DFT results

formula, space group, method, E_f [eV/atom]
Ag9Cu, Cmmm, r2SCAN, 0.04
Mo4W5V4, C2/m, r2SCAN, -0.08
Fe2Co3Ni4, C2/m, r2SCAN, -0.05
Nb2CuLaO7Br, P4/mmm, r2SCAN, -2.64